(101̄1) YHfRe₃Os surface (P6₃mc, #186) by DFT (r2SCAN) -> surface energy 2.73 J/m²
Ca2GaAlO5 (Pnma), (101) surface by DFT (r2SCAN) -> surface energy 1.44 J/m²
Sc2O2Te (P21/m), interstitial H by the study of a defect (r²SCAN+rVV10, against HSE06's band edges) -> defect's formation energy in mid-gap, under the growth that favours it 1.56 eV
Pt₃AgSn₄ (P6₃/mmc, #194) by DFT (r2SCAN) -> bulk modulus 118 GPa
Th2N2Te (P-3m1) by hybrid DFT (HSE06) -> calculated band gap 1.37 eV
HfNi₄Cu (R3m, #160) by DFT (r2SCAN) -> mean energy of a set of vacancies 1.56 eV
(001) (N₂O)(SO₂F₂)₂ surface (P1, #1) by r²SCAN+rVV10 (remark: may be polar) -> surface energy 0.14 J/m²
Cs3ZnBr5 (I4/mcm) by DFT (r2SCAN) -> density 4.02 g/cm³, energy above competing phases -4 meV/atom, cohesive energy 2.90 eV/atom